Simulation summary

Formula & Case & Theory & Remark & Result \\
\hline
clean (110) facet of W & reaction MoCl5 → MoCl4* + Cl* at a full inhibitor layer of (3-aminopropyl)triethoxysilane (bound by APTES → SiC7H18NO2* + C2H5O*; 1.3 per nm²), 1.48 nm² surface unit cell, gas-phase pressure of 10 Pa & transition-state theory on rev-vdW-DF2//r2SCAN+rVV10 & not checked against measurements; from a constrained structure, not a true saddle; other bonds change too; the reference layer relaxed to a lower form; with estimated vibrations & log10 of the reverse rate constant in s⁻¹ (400 °C) 10.5 \\
a-HfO$_{2}$ with an OH site density of 6.7 sites/nm² & reaction O-[C3H9Si]* + ZrCl4 → O-ZrCl3* + [C3H9Si]Cl at a full inhibitor layer of (dimethylamino)trimethylsilane (bound by SiMe3(NMe2) + H* → SiC3H9* + C2H7N; 2.5 per nm²), less one molecule per cell,, supercell area of 1.19 nm² & ωB97M-V//r2SCAN+rVV10 & not checked against measurements; one patch of a glass that a learned potential made & transition-state energy (relative to the separated reactants) -0.15 eV; activation barrier (from the adsorbed state) 2.29 eV; reaction energy (from the separated reactants to the adsorbed products) -1.17 eV; reaction energy (from the separated reactants to the separated products) -0.63 eV \\
bare (100) face of TiN & Mo(CO)6 adsorbed on a full inhibitor layer of methanesulfonic acid (bound by MeSO3H → CH3SO3* + ½ H2; 5.6 per nm²), less one molecule per cell,, 1.78 nm² surface unit cell, gas-phase pressure of 10 Pa & transition-state theory on r2SCAN+rVV10 & not checked against measurements; with estimated vibrations & log10 of the equilibrium fractional coverage by the intact molecule, ignoring reactions (250 °C) -5.2 \\
α-cristobalite SiO2(101) with 4.9 NH2 per nm² & bis(cyclopentadienyl)ruthenium adsorbed, 1.63 nm² cell & rev-vdW-DF2//r2SCAN+rVV10 & not checked against measurements; the slab has a lower form; the surface is metastable, as it has a lower form & molecular adsorption energy (negative if bound) -0.69 eV \\